With r2SCAN+rVV10 with HSE06 band edges, we obtain for B on Se's site in gamma-InSe (R3m) (on the 3a site with 3 In neighbours at a mean 2.65 Å, with the pure elements as reservoirs) (remark: not checked against measurements) a defect formation energy at mid-gap of 4.36 eV and a thermodynamically stable charge state at E_F = E_VBM + E_g/2 of -1 e.
With PBEsol, we obtain for 4H-SiC (4H polytype, quasi-cubic (k) Si site) a Si–C interatomic distance (4 closest C neighbours) of 1.89 Å and a k_stretch(Si–C) for the 4 nearest C atoms of 10.3 eV/Å².
Calculations on Ni-terminated δ-Ni2Si(100) with Ag substituted for one Ni atom 4.4 Å below the surface (axes b < a < c) with r2SCAN+rVV10 on rescaled rev-vdW-DF2 geometries (remark: the same calculation in rev-vdW-DF2 missed its lab check on pure metals; the clean slab may be magnetic) yield an incorporation energy of Ag in place of Ni with respect to crystalline Ag and ferromagnetic crystalline Ni of 1.85 eV.
With rev-vdW-DF2//r2SCAN+rVV10, we obtain for the reaction Hf(NMe2)4 → Hf(NMe2)3* + NMe2* (Hf(NMe2)4 = tetrakis(dimethylamido)hafnium) at a full inhibitor layer of hexanethiol (bound by HexSH → C6H13S* + ½ H2; 6.1 per nm²) on W(110) (clean surface) (1.48 nm² cell) (remark: not checked against measurements; from a constrained structure, not a true saddle; the inhibitors move aside, over an unknown barrier) an E_TS relative to the separated reactants of 12.91 eV, an activation energy from the adsorbed state of 13.24 eV and a shift of the transition-state energy by the inhibitor, inhibited less uninhibited surface, each at its best site of 15.91 eV.
With rev-vdW-DF2, we obtain for the band of the antisymmetric C-H stretch of CH3 bonded to Si (18 modes per cell) on Si(111) slab bearing a single chemisorbed CH3 on every top-layer atom (1.2 nm² cell) an average length of the stretching bonds of 1.101 Å.
With rev-vdW-DF2//r2SCAN+rVV10, we obtain for the reaction Mo(PhEt)2 → C16H19Mo* + H* (by C-H scission; Mo(PhEt)2 = bis(ethylbenzene)molybdenum) at a full inhibitor layer of acetic acid (bound by AcOH → C2H3O* + O* + ½ H2; 3.9 per nm²), less one molecule per cell, on Mo(110) (clean surface) (1.54 nm² cell) (remark: not checked against measurements; an unconfirmed saddle; the adsorbed precursor is ionized, so this holds only at about one per cell; the inhibitors move aside, over an unknown barrier) an activation energy from the adsorbed state of 0.51 eV.
Calculations on a Si dangling bond (backed by three Si, a model of the Pb1 centre) near the interface of SiO2 on Si(001) (0.6 Å into the Si from interface 2, total charge 0, reaction: Si-H + H′2 → Si-H′ + HH′) with HSE06 (remark: one path at one site in one model; this method missed its lab check) yield an initial-state energy E_IS referenced to the isolated neutral passivated dangling bond and H2(g) of 0.40 eV, a transition state (TS) energy with the non-interacting neutral passivated defect and H2 gas molecule as the reference of 2.93 eV and a final-state energy relative to the isolated neutral passivated site and gas-phase H2 of 0.22 eV.
With ωB97M-V/SMD//B3LYP-D4 with no outer waters, we obtain for aqueous C4H5NO4²⁻ (singlet; ligand, in any protonation state: iminodiacetate) a HOMO energy of -8.408 eV, a lowest unoccupied molecular orbital (LUMO) energy (state may be diffuse) of 1.135 eV, a solvation free energy (continuum model) of -835.2 kJ mol⁻¹ and a dipole moment about the center of mass of 6.01 D.
With transition-state theory on rev-vdW-DF2//r2SCAN+rVV10, we obtain for the reaction [C2H3O2]* + MoCl5 → Cl* + [C2H3O2]MoCl4* at a full inhibitor layer of acetic acid (bound by AcOH + OH* → C2H3O2* + H2O; 4.1 per nm²), less one molecule per cell, on amorphous TiO2 surface bearing 4.1 OH groups per nm² (1.46 nm² cell, gas at 10 Pa) (remark: not checked against measurements; an unconfirmed saddle; one patch of a glass that a learned potential made; other bonds change too; the product can fall back, so it assumes a further step that takes 1 s; with estimated vibrations) a log10(net TOF / s⁻¹) at 250 °C, without competing reactions of -9.8, a log10(net TOF / s⁻¹) at 400 °C, without competing reactions of -10.7 and a log10(net TOF / s⁻¹) at 550 °C, without competing reactions of -11.3.
Calculations on CH3CNCH adsorbed on Al/Ir-terminated IrAl(110) with optB88-vdW//rev-vdW-DF2 (remark: the same calculation in rev-vdW-DF2 missed its lab check) yield a formation energy relative to CH4(g), NH3(g) and H2(g) of 3.30 eV.
With HSE06 on r2SCAN geometries, we obtain for a Ga atom (bonded to 4 O; 3.44 Å from the defect) at interstitial H (charge -1; as a hydroxyl; nearest metals In at 2.5 Å, In at 2.7 Å, Ga at 2.9 Å, In at 3.0 Å and Ga at 3.0 Å) in InGaZnO4 in a low-density amorphous state at 5.53 g/cm³ (remark: such values missed their lab check; a learned potential made the glass; it may ionize in a larger cell; metals trap two of the electrons, and in HSE06 such forms are almost never as stable as charge +1; the sign means little, as η is near 1) a ⁷¹Ga quadrupole coupling C_Q (eQV_zz/h) of -23.3 MHz.
With RPBE, we obtain for interstitial H at the coincidence interface of Si-terminated CoSi2(111) with Si-terminated 3C-SiC(111) (one solute atom per 1.10 nm², matched at 9:13 surface cells, rotated by 13.9°, SiC strained by 1.5% and 1.5%) (remark: not checked against measurements; an idealized interface, with no sites tried inside the SiC) a segregation energy at the most stable site, relative to an interstitial site in bulk CoSi2 (negative = favourable) of -1.05 eV.
With transition-state theory on r2SCAN+rVV10, we obtain for the reaction O-H* + RuCpEt(CO)2 → O-Ru(C5H5)(CO)2* + C2H6 (RuCpEt(CO)2 = dicarbonyl(cyclopentadienyl)(ethyl)ruthenium) on amorphous SiO2 surface bearing 4.1 OH groups per nm² (1.45 nm² cell, gas at 10 Pa) (remark: this method missed its lab check on sticking probabilities; an approximate top, which may be no true saddle; one patch of a glass that a learned potential made; the slab has a lower form) an E_a(from adsorbed state, 250 °C) in the Arrhenius rate law of 1.07 eV, a log10 of the prefactor of the reaction from the adsorbed state in s⁻¹ at 250 °C of 14.1, a log10(k/s⁻¹) from the adsorbed state at 250 °C of 3.8, a log10 of the rate constant of the reverse reaction in s⁻¹ at 250 °C of -2.2 and a decadic logarithm of the reaction probability per incident molecule at 250 °C of -6.1.
With LAK on r2SCAN geometries, we obtain for an O atom (bonded to 2 In and 1 Ga; 3.91 Å from the defect) at an O vacancy (charge 0; the missing O was bonded to 3 In; nearest metals In at 1.7 Å, In at 1.9 Å, In at 2.3 Å, In at 3.1 Å and Ga at 3.3 Å) in amorphous oxide with a metal composition of In:Ga:Zn = 2:1:1 (remark: such values missed their lab check; a learned potential made the glass) a ¹⁷O C_Q of 3.49 MHz.
With PBEsol (partly with r2SCAN force constants) + T-matrix and Boltzmann transport, we obtain for a Li interstitial defect in zinc-blende Ge0.5Si0.5 (ordered model, charge +1, no free-carrier scattering, 1e20 defects/cm³) (remark: the same calculation in r2SCAN missed its lab check on dopants that give free carriers; the real, disordered material conducts heat much less well) an avg. phonon-defect relaxation rate 1/τ_def (f = 0.5 THz) of 0.0012 ns⁻¹, an avg. phonon-defect relaxation rate 1/τ_def (f = 1 THz) of 0.022 ns⁻¹, an avg. phonon-defect relaxation rate 1/τ_def (f = 1.5 THz) of 0.15 ns⁻¹, an avg. phonon-defect relaxation rate 1/τ_def (f = 2 THz) of 1.1 ns⁻¹, an avg. phonon-defect relaxation rate 1/τ_def (f = 3 THz) of 26 ns⁻¹ and an avg. phonon-defect relaxation rate 1/τ_def (f = 4 THz) of 28 ns⁻¹.
With DD-r2SCAN, we obtain for a P-on-Ga antisite in GaP (in its lowest form at each charge) (remark: not checked against measurements) a diagonal component of the isotropic elastic dipole tensor, P_11 = P_22 = P_33 (charge state +2, E_F at VBM, positive for lattice expansion) of -1.0 eV.